DFT results

Q: What does DFT-r2SCAN give for Pd8PtIn2 in C2/m?
A: The average interband contribution to Im(ε) in the 800–2500 nm range is 47.